Calculated properties

Compound	Space group	System	measured	Method	Remark	Result
Zr6CSb	R-3	-	-	r²SCAN+SOC	-	formation energy -0.5 eV/atom
Ba2FeTaO6 (barium iron tantalum oxide)	Fm-3m	P4/mmm ordering, 100% unlike pairs	-	mBEEF	not the ground state	largest spin moment on one atom 4.140 μB
Cr3Co4Sn2 intermetallic	P-3m1	-	-	HSE06 hybrid DFT	not the ground state	magnetic moment 1.9 μB/atom
Cd3Zn4SSe6	Cm	-	-	HSE06 hybrid DFT	-	formation energy -0.8 eV/atom
thortveitite-type Cu2As2O7	-	+1.6% uniaxial strain parallel to [001]	-	r2SCAN meta-GGA	-	magnetic moment 0.2 μB/atom
Nb10Sn7	P-31m	-	-	r2SCAN meta-GGA	-	density of states within about 0.4 eV of the Fermi level 0.605 states/eV per atom; shear modulus (Hill average) 56.18 GPa; Young's modulus (Hill average) 150.3 GPa; elastic constant C11 248.6 GPa; elastic constant C12 106.9 GPa; elastic constant C13 113.7 GPa
CdPo	F-43m	-	-	HSE06 hybrid DFT	-	bulk modulus 34 GPa
Sr6AlInO2	Fm-3m	-0.75% biaxial strain in the (001) plane	-	r²SCAN-L	-	density of states within about 0.2 eV of the Fermi level 0.893 states/eV per atom
Ag2CdGeSeTe3	Ama2	-	-	PET-OMat-S (machine-learned potential)	-	formation energy -0.2 eV/atom
CO2-III	-	under 6 GPa	CO2 (cubic, Pa-3) at ambient pressure: density 1.56 g/cm³ (194 K)	HSE06+D3	-	lattice constant a 4.921 Å; lattice constant b 4.455 Å; lattice constant c 6.103 Å; density 2.185 g/cm³; mean distance to the nearest neighbour 1.159 Å; shortest distance from O to its first shell of neighbours 1.159 Å
Ti5Ga3 intermetallic	Cmmm	-	-	r2SCAN meta-GGA	doubtful: a label or description may not fit the structure that was computed	lattice constant a 6.200 Å; lattice constant b 9.098 Å
Ba4MgO5	I4/m	-	-	MACE-MPA-0 (machine-learned potential)	-	volume 20 Å³/atom